According to DFT (PBEsol), ruthenium diffusion along the CSL heterointerface of Cu(111) and β-phase Si3N4(0001) (9:1 lattice match, 0° rotation, strains of -0.3% and -0.3% in Si3N4) (remark: the same calculation in r2SCAN missed its lab check; an idealized interface; may depend on the cell's width) has a Ru interstitial/interstitialcy migration energy, [-101] direction of 2.35 eV and a Ru interstitial/interstitialcy migration energy, [1-21] direction of 2.35 eV.